Simulation summary

lanarkite (O5Pb2S); DFT (r2SCAN); ε_∞ (r2SCAN) 3.81
BO2ScSe (Cmc21); DFT (r2SCAN); ε_∞ (r2SCAN) 4.91
NS3Sc3 (Pnma); DFT (r2SCAN); ε_∞ (r2SCAN) 7.75
orthorhombic LaO3Sc; DFT (r2SCAN); ε_∞ (r2SCAN) 4.63
InSe3 (P1); DFT (r2SCAN); ε_∞ (r2SCAN) 7.16
Lu2Hf2O7 (lutetium hafnium oxide) (C2/m); DFT (r2SCAN); ε_∞ (r2SCAN) 3.49
Sc4C3 (scandium carbide) (I-43d); DFT (r2SCAN); ε_∞ (r2SCAN) 16.19
LaNO2Ti (I212121); DFT (r2SCAN); ε_∞ (r2SCAN) 7.71
BaBi2O4 (barium bismuth oxide) (C2/m); DFT (r2SCAN); ε_∞ (r2SCAN) 4.00
BLiSi (P63mc); DFT (r2SCAN); ε_∞ (r2SCAN) 12.21
NdScI3 (neodymium scandium iodide) (C2/m); DFT (r2SCAN); ε_∞ (r2SCAN) 8.11
ordered InAs0.25P0.75 (P-43m); DFT (r2SCAN); ε_∞ (r2SCAN) 10.25
ordered InSb0.25P0.75 (P-43m); DFT (r2SCAN); ε_∞ (r2SCAN) 11.55
GeInS3 (P-31m); DFT (r2SCAN); ε_∞ (r2SCAN) 6.58
HfH2Te (R3m); DFT (r2SCAN); ε_∞ (r2SCAN) 17.29
γ-Cu3S3Sb; DFT (r2SCAN); ε_∞ (r2SCAN) 9.29
GaAlCl4 (P21/c); DFT (r2SCAN); ε_∞ (r2SCAN) 2.77
CuInSnS4 (Imma); DFT (r2SCAN); ε_∞ (r2SCAN) 8.93
AgCd2InS4 (silver cadmium indium sulfide) (Pmn21); DFT (r2SCAN); ε_∞ (r2SCAN) 5.85
CuIn5S4Se4 (P-42m); DFT (r2SCAN); ε_∞ (r2SCAN) 7.27
ABW-type AlO4RbSi; DFT (r2SCAN); ε_∞ (r2SCAN) 2.39
La4O4SeS2 (Amm2); DFT (r2SCAN); ε_∞ (r2SCAN) 5.62
y-O7Si2Y2; DFT (r2SCAN); ε_∞ (r2SCAN) 3.10
double perovskite Ba2ScNbO6 (Fm-3m); DFT (r2SCAN); ε_∞ (r2SCAN) 4.76
YAl3N4 (Cm); DFT (r2SCAN); ε_∞ (r2SCAN) 5.02
CaZrTeO6 (P312); DFT (r2SCAN); ε_∞ (r2SCAN) 3.56
HfSnS3 (hafnium tin sulfide) (Pnma); DFT (r2SCAN); ε_∞ (r2SCAN) 8.77
ordered Mg0.4Zn0.6Te (C2); DFT (r2SCAN); ε_∞ (r2SCAN) 6.51
tetragonal F4LiY; DFT (r2SCAN); ε_∞ (r2SCAN) 2.24
O4S3Y4 (Amm2); DFT (r2SCAN); ε_∞ (r2SCAN) 5.47
C3O3Rb (C2/m); DFT (r2SCAN); ε_∞ (r2SCAN) 3.73
Ga4GeSb2Se (I-42m); DFT (r2SCAN); ε_∞ (r2SCAN) 14.80